r2SCAN gives N on Si's site with added H near the interface of SiO2 on Si0.75Ge0.25(001) strained to Si (d_int = 8.1 Å (in Si0.75Ge0.25, from interface #1)) (remark: one site in one model; the passivant doesn't stay bonded at the defect; this method missed its lab check) a bond length Si-H (q = 0) of 1.475 Å, a harmonic ν(Si-H) at charge state 0 of 2227 cm^-1, an anharmonically corrected Si-H stretching frequency, q = 0 of 2119 cm^-1, a harmonic Si–²H stretching frequency, charge state 0 of 1603 cm^-1 and a ν_anh(Si-D), charge 0 of 1548 cm^-1.

r2SCAN predicts that an O vacancy with added H near the interface of amorphous Al2O3 on amorphous SiO2 (1.7 Å into the amorphous SiO2 from interface 1) (remark: one site in one model; this method missed its lab check) has a bond length Si-H (q = +1) of 1.453 Å, a harmonic ν(Si-H) at charge state +1 of 2383 cm^-1, an anharmonically corrected Si-H stretching frequency, q = +1 of 2319 cm^-1, a harmonic Si–²H stretching frequency, charge state +1 of 1715 cm^-1 and a ν_anh(Si-D), charge +1 of 1681 cm^-1.

r2SCAN predicts that N_Si associated with H near the interface between SiO2 and Si(001), model 2 (8.3 Å on the silicon side of interface no. 1) (remark: one site in one model; the passivant doesn't stay bonded at the defect; this method missed its lab check) has a bond length Si-H (q = 0) of 1.471 Å, a harmonic ν(Si-H) at charge state 0 of 2272 cm^-1, an anharmonically corrected Si-H stretching frequency, q = 0 of 2180 cm^-1, a harmonic Si–²H stretching frequency, charge state 0 of 1635 cm^-1 and a ν_anh(Si-D), charge 0 of 1588 cm^-1.

r2SCAN gives a Si vacancy with added 4 H near the interface of pseudomorphic Si0.75Ge0.25 on Si(001) (3.4 Å into the Si from interface 1) (remark: one site in one model; this method missed its lab check) a bond length Si-H (q = 0) of 1.468 Å, a harmonic ν(Si-H) at charge state 0 of 2303 cm^-1, an anharmonically corrected Si-H stretching frequency, q = 0 of 2231 cm^-1, a harmonic Si–²H stretching frequency, charge state 0 of 1657 cm^-1 and a ν_anh(Si-D), charge 0 of 1620 cm^-1.